[PET-OMAD-S (machine-learned potential)] Mg2Hf2Pt3 (space group R3m, No. 160), neutral hafnium-on-magnesium antisite defect (Hf_Mg) (13-fold site), 28-atom cell, from the pure elements: formation energy = 0.32 eV
[PBEsol] Zr4CoPt (space group I422): lowest optical phonon at the zone centre (negative if imaginary) = 90.12 cm⁻¹
[optPBE-vdW] Ba3AuAg3, (100) film, about 11 Å thick (on the ordered crystal's own axes): work function = 2.69 eV
[MACE-MPA-0 (machine-learned potential)] SrCuCrAs2 (space group I-4m2, No. 119): volume = 20.7 Å³/atom
[HSE06] V8Ga2C3N3 (space group P-3m1, No. 164), boron substituting for carbon (B_C) (site 1 of 2), 16.7% B: density of states within about 0.4 eV of the Fermi level = 0.411 states/eV per atom
[r2SCAN] HfSn2GeO8 (space group Cmmm, No. 65), (0 1 0) face, 10.0 Å film: electron affinity = 5.56 eV
[PBEsol] Hf3Zr2N5 (space group Cm), neutral Zr vacancy (site 1 of 2), 30-atom cell, from the pure elements: formation energy = 3.46 eV
[r2SCAN] Sc4AsTe2Se2 (space group C2/m): formation energy = -1.59 eV/atom
[PBEsol] CrVP2O8F2 (space group P-1, No. 2), neutral native chromium interstitial (Cr_i), 28-atom cell, from the pure elements: formation energy = -1.54 eV
[r2SCAN] CaFeSn3 (space group I4mm, No. 107), (1 0 0) face, 7.1 Å film (remark: doubtful: the cells may differ in a second way, such as a distortion that only some of them made, so their differences needn't come from the stated change): magnetic moment = 0.50 μB/atom
[HSE06] MgZrRhGa (space group F-43m, No. 216): theoretical band gap = 0.00 eV
[r²SCAN+rVV10] TlNiGaF6 (space group P312, No. 149), (11-20) face, 10.4 Å film: magnetic moment = 0.22 μB/atom
[r²SCAN+rVV10] MnRh2In (space group Fm-3m, No. 225), lead substituting for indium (Pb_In), 1 in 8 (remark: not the ground state): substitution energy = 0.60 eV
[HSE06] ZnTe (space group P6422), Ta substituting for Zn, 1 in 12 (remark: doubtful: two programs disagree under PBEsol): net spin moment of the cell = 3 μB, largest spin moment on one atom = 1.839 μB
[r2SCAN] Y6Zn5Al (space group Cmmm, No. 65), neutral zinc vacancy (V_Zn) (site 3 of 3), 36-atom cell: mean outward shift of the defect site's first shell of neighbours = 0.006 Å, largest shift of a host atom = 0.058 Å
[HSE06] Fe2Co3Ge (space group P-3m1, No. 164), nickel substituting for iron (Ni_Fe) (site 2 of 3), 1 in 12: density of states within about 0.4 eV of the Fermi level = 0.102 states/eV per atom, spin polarisation near the Fermi level = 70.76 %, net spin moment of the cell = 64 μB, largest spin moment on one atom = 3.325 μB
[LDA] Zr2InGa2 (space group P4/mbm, No. 127), germanium substituting for gallium (Ge_Ga), 1 in 12 (remark: doubtful: it includes the strain energy of another functional's geometry): substitution energy = 0.02 eV
[r²SCAN+D3(BJ)-ATM] Mg2VRh5B2 (space group P4/mbm), neutral Mg vacancy, 40-atom cell, from the pure elements (remark: doubtful: it includes the strain energy of another functional's geometry): formation energy = 3.05 eV
[HSE06] La2Pd4Sb3As (space group P-4m2, No. 115), neutral lanthanum vacancy (V_La), 30-atom cell, from the pure elements (remark: doubtful: it includes the strain energy of another functional's geometry): formation energy = 4.81 eV
[OFR2] AgZn5 (space group P-62m), neutral B interstitial, 36-atom cell, Zn-rich (remark: doubtful: it includes the strain energy of another functional's geometry): formation energy = 2.62 eV
[r2SCAN] La4BiSbAsTe (space group P-1): density = 6.663 g/cm³, mean distance to the nearest neighbour = 3.184 Å, lattice constant a = 9.129 Å, lattice constant b = 9.148 Å, lattice constant c = 9.160 Å, mean distance from As to its 6 nearest neighbours = 3.138 Å
[SOGGA] NbRu3 (space group I4/mmm, No. 139), (1 0 0) face, 5.8 Å film: theoretical band gap = 0.00 eV [measured: bulk NbRu3 (phase not stated): band gap 0 eV (a metal, no gap)]
[r2SCAN] 3R-silver indium oxide: theoretical widest gap near the Fermi level = 0.709 eV, theoretical gap between filled and empty levels = 0.709 eV [measured: band gap 2.0 eV]
[r²SCAN+rVV10] Zn2AlNO2 (space group Cmc2_1, No. 36), gallium substituting for aluminum (Ga_Al), 1 in 6 (remark: doubtful: it includes the strain energy of another functional's geometry): substitution energy = 2.38 eV
[HSE06] chalcopyrite AgAlS2 (space group I-42d), Na substituting for Ag, 1 in 10: substitution energy = -1.70 eV
[r²SCAN+D3(BJ)+SOC] Sr5N2S2 (space group C2/m, No. 12), (1 0 0) face, 11.3 Å film (remark: doubtful: it includes the strain energy of another functional's geometry): surface energy = 0.58 J/m2
[SevenNet-0 (machine-learned potential)] Ta3NbW8 (space group P3m1, No. 156), neutral tantalum vacancy (V_Ta) (next to 1 Nb and 7 W), 36-atom cell, from the pure elements: formation energy = 3.01 eV
[PBEsol] CaFeTeO6 (space group P312, No. 149), neutral hydrogen in an interstitial position (H_i), 27-atom cell: net spin moment of the cell = 5 μB, largest spin moment on one atom = 1.517 μB
[PET-OMat-S (machine-learned potential)] Bi3TeS3 (space group Cm) (remark: doubtful: it includes the strain energy of another functional's geometry): energy of mixing from Bi3Te4 and Bi3S4 in the R-3m structure = -5.839 meV/atom
[GAM] AgCu (space group P2_1/m, No. 11), (0 0 1) face, 6.0 Å film (remark: doubtful: it includes the strain energy of another functional's geometry): surface energy = 0.97 J/m2
[HSE06] Ti3Nb3Ge2Si (space group P-62m, No. 189), (10-10) face, 11.8 Å film: density of states within about 0.2 eV of the Fermi level = 0.473 states/eV per atom
[r2SCAN] Hg3Zn2Te5 (space group C2), (100) surface, 10.0 Å film: ionization potential = 5.49 eV